{"compound": "monoclinic HfO2", "system": "W_Hf-V_O, charge +2, spin 1, on the O site with 3 Hf at a mean 2.08 Å, about C1 symmetry, nucleus: O with 1 W at 2.02 Å and 3 Hf at 2.17 to 2.39 Å, 2.02 Å from the atom with the most spin", "method": "DD-PBE0 on HSE06 geometries", "¹⁷O A_iso [MHz]": -1.29, "anisotropic part b of the ¹⁷O hyperfine interaction (A∥ = a_iso + 2b) [MHz]": -3.69, "e²qQ/h for ¹⁷O [MHz]": -2.30, "integrated spin magnetization in the atom's Voronoi volume [electrons]": 0.092}
{"compound": "θ-Al2O3", "space_group": "C2/m", "system": "N on O's site next to N on O's site, charge -1, spin 1/2, on the O site with 3 Al at a mean 1.79 Å and the O site with 3 Al at a mean 1.79 Å, about C2h symmetry, nucleus: O with 4 Al at 1.80 to 2.05 Å, 2.79 Å from the atom with the most spin, mean of 4 alike", "method": "DD-PBE0 on HSE06 geometries", "remark": "this charge is never the stable one", "¹⁷O A_iso [MHz]": 4.45, "anisotropic part b of the ¹⁷O hyperfine interaction (A∥ = a_iso + 2b) [MHz]": -0.15, "e²qQ/h for ¹⁷O [MHz]": 1.19, "integrated spin magnetization in the atom's Voronoi volume [electrons]": -0.003}